Calculated properties

At the derived from diffusion Monte Carlo on cohesion (with LDA's fixed nodes, against r²SCAN) level, trigonal barium magnesium nitride BaMg2N2 (space group P-3m1, trigonal) shows a downward DMC correction to the cohesive energy of 0.13 eV/atom.
At the derived from diffusion Monte Carlo on cohesion (with LDA's fixed nodes, against r²SCAN+rVV10) level, triclinic ClO2F (space group P1, triclinic) shows a downward DMC correction to the cohesive energy of 0.31 eV/atom.
According to derived from diffusion Monte Carlo on cohesion (with LDA's fixed nodes, against r²SCAN+rVV10), SiF4 (space group I-43m) has a downward DMC correction to the cohesive energy of -0.06 eV/atom.
According to derived from diffusion Monte Carlo on cohesion (with LDA's fixed nodes, against r²SCAN), LaHSe (space group P-6m2) has a downward DMC correction to the cohesive energy of -0.23 eV/atom.
According to derived from diffusion Monte Carlo on cohesion (with LDA's fixed nodes, against r²SCAN+rVV10), ZrI2 (space group R3m) has a downward DMC correction to the cohesive energy of 0.05 eV/atom.
At the derived from diffusion Monte Carlo on cohesion (with LDA's fixed nodes, against r²SCAN) level, trigonal barium magnesium beryllium phosphide BaMgBeP2 (space group P3m1, trigonal) shows a downward DMC correction to the cohesive energy of 0.20 eV/atom.
At the derived from diffusion Monte Carlo on cohesion (with LDA's fixed nodes, against r²SCAN+rVV10) level, trigonal SbSeI (space group P3m1, trigonal) shows a downward DMC correction to the cohesive energy of 0.23 eV/atom.
At the derived from diffusion Monte Carlo on cohesion (with LDA's fixed nodes, against r²SCAN+rVV10) level, orthorhombic TeO2 (space group Fdd2, orthorhombic) shows a downward DMC correction to the cohesive energy of 0.36 eV/atom.
According to derived from diffusion Monte Carlo on cohesion (with LDA's fixed nodes, against r²SCAN), trigonal SrAlSiH (space group P3m1, trigonal) has a downward DMC correction to the cohesive energy of 0.10 eV/atom.
According to derived from diffusion Monte Carlo on cohesion (with LDA's fixed nodes, against r²SCAN+rVV10), 3C-SiC (space group F-43m) has a downward DMC correction to the cohesive energy of 0.14 eV/atom.
At the derived from diffusion Monte Carlo on cohesion (with LDA's fixed nodes, against r²SCAN+rVV10) level, orthorhombic Cl (space group Cmce, orthorhombic) shows a downward DMC correction to the cohesive energy of 0.09 eV/atom.
According to derived from diffusion Monte Carlo on cohesion (with LDA's fixed nodes, against r²SCAN+rVV10), BaCa2P2 (space group P-3m1) has a downward DMC correction to the cohesive energy of 0.30 eV/atom.